First-principles data

Task: estimate the r2SCAN+U result for orthorhombic CoTeO₃ (space group #62).
Answer: E_hull 41 meV atom⁻¹, mass density 6.41 g/cc and formation enthalpy with spin-orbit coupling -1.201 eV per atom